DFT results

Q: What does r2SCAN meta-GGA give for a nitrogen interstitial defect (N_i) in Ti20Ga7Sn8 (Pmma, orthorhombic)?
A: The binding energy of an extra nitrogen atom to the host lattice is 4.04 eV, the V(host + one N atom) − V(host) is -1.0 Å3 and the total magnetic moment of the cell with one extra N atom relative to the pristine cell is 0.11 μ_B.

Task: estimate the r2SCAN meta-GGA result for a nitrogen interstitial defect (N_i) in Ti15Ga5Sn4 (I4/mcm, tetragonal).
Answer: binding energy of an extra nitrogen atom to the host lattice 2.03 eV, V(host + one N atom) − V(host) 8.6 Å3 and total magnetic moment of the cell with one extra N atom relative to the pristine cell 4.19 μ_B

Q: What does r2SCAN meta-GGA give for interstitial N in Y2GaSi (P21/m)?
A: The binding energy of an extra nitrogen atom to the host lattice is 1.48 eV, the V(host + one N atom) − V(host) is 4.6 Å3 and the total magnetic moment of the cell with one extra N atom relative to the pristine cell is 0.70 μ_B.